DFT results

1. TiN (space group Fm-3m), cleavage through a sheet of Al on Ti sites in the (100) plane, 2.79 Al per nm² or 1 per 4 primitive cells of the plane, neutral cell, cut between atomic planes 2.12 Å apart, with Ti and N outermost on both sides: DFT-r2SCAN traction (at a rigid opening of 0.25 Å) 29.7 GPa, traction (at a rigid opening of 0.38 Å) 32.0 GPa, traction (at a rigid opening of 0.45 Å) 31.6 GPa, traction (at a rigid opening of 0.65 Å) 27.2 GPa, traction (at a rigid opening of 0.9 Å) 19.5 GPa, traction (at a rigid opening of 1.4 Å) 8.28 GPa
2. V (space group Im-3m), cleavage along the (110) plane, cut across the 2.11 Å interlayer gap: DFT-r2SCAN (remark: r2SCAN probably overstates the clean faces' magnetism) traction (at a rigid opening of 1.4 Å) 22.0 GPa, traction (at a rigid opening of 1.9 Å) 13.8 GPa, traction (at a rigid opening of 2.6 Å) 6.31 GPa, traction (at a rigid opening of 3.6 Å) 1.89 GPa
3. TaN (space group P-6m2), cleavage along a (10-10) plane doped with O at N sites, WC-type, 1/4 O per primitive surface cell (2.95 per nm²), neutral, cleavage plane between layers spaced 1.70 Å, one side N-terminated, the other Ta-terminated: DFT-r2SCAN (remark: r2SCAN probably overstates the clean faces' magnetism) traction (at a rigid opening of 0.25 Å) 45.0 GPa, traction (at a rigid opening of 0.45 Å) 56.6 GPa, traction (at a rigid opening of 0.52 Å) 57.3 GPa, traction (at a rigid opening of 0.65 Å) 55.1 GPa, traction (at a rigid opening of 0.9 Å) 40.9 GPa, traction (at a rigid opening of 1.4 Å) 9.48 GPa
4. BeCu (space group Pm-3m), cleavage along the (110) plane, cleavage across an interplanar gap of 1.89 Å, exposing Cu and Be atoms on each side: DFT-r2SCAN traction (at a rigid opening of 0.15 Å) 15.4 GPa, traction (at a rigid opening of 0.3 Å) 24.0 GPa, traction (at a rigid opening of 0.45 Å) 27.6 GPa, traction (at a rigid opening of 0.6 Å) 28.2 GPa, traction (at a rigid opening of 0.8 Å) 26.2 GPa, traction (at a rigid opening of 1.05 Å) 21.7 GPa
5. AlSb (space group F-43m), cleavage along the (100) plane, split across an interplanar gap of 1.54 Å, exposing aluminum on one face and antimony on the opposite face: DFT-r2SCAN traction (at a rigid opening of 1.4 Å) 13.0 GPa, traction (at a rigid opening of 1.9 Å) 6.80 GPa, traction (at a rigid opening of 2.6 Å) 2.51 GPa, traction (at a rigid opening of 3.6 Å) 0.71 GPa
6. MoSi2 (space group I4/mmm), cleavage along a (001) plane doped with Ta at Mo sites, C11b structure, Ta sheet of 2.44 nm⁻² or 1 per 4 primitive surface cells, uncharged cell, fracture plane between atomic layers spaced 1.33 Å, Si outermost on each face: DFT-r2SCAN traction (at a rigid opening of 0.25 Å) 26.9 GPa, traction (at a rigid opening of 0.45 Å) 33.9 GPa, traction (at a rigid opening of 0.58 Å) 34.8 GPa, traction (at a rigid opening of 0.65 Å) 34.6 GPa, traction (at a rigid opening of 0.9 Å) 31.3 GPa, traction (at a rigid opening of 1.4 Å) 18.9 GPa